Hf$_{5}$Zr$_{5}$Ga$_{6}$ [Amm2, no. 38] was studied in DFT (r2SCAN), where its magnetisation equals 0.053 T and its spin polarisation at Fermi level equals 0.0 %. Within DFT (r2SCAN), Pd14PtZn [P4/mmm] is found to have a magnetisation of 0.25 T and a spin polarisation at Fermi level of -53 %. CeNpSe$_{2}$S [Cmcm, no. 63] was studied in r2SCAN+rVV10, where its magnetisation equals 0.43 T and its spin polarisation at Fermi level equals 100 %. V$_{4}$NiAuC$_{2}$ [P$\bar{6}$m2, no. 187] was studied in DFT (r2SCAN), where its magnetisation equals 0.026 T and its spin polarisation at Fermi level equals -11 %. chromium(III) selenide (Cr$_{2}$Se$_{3}$) [R$\bar{3}$m, no. 166] was studied in r2SCAN+rVV10, where its magnetisation equals 0.69 T. Within DFT (r2SCAN), TlV$_{5}$Se$_{8}$ [Cm, no. 8] is found to have a magnetisation of 0.39 T. Within r2SCAN+rVV10, Cs$_{3}$Pu$_{4}$Br$_{12}$ [Immm, no. 71] is found to have a magnetisation of 0.35 T and a spin polarisation at Fermi level of 100 %. VCrMnGe [F$\bar{4}$3m, no. 216] was studied in DFT (r2SCAN), where its magnetisation equals 0.47 T and its spin polarisation at Fermi level equals -100 %.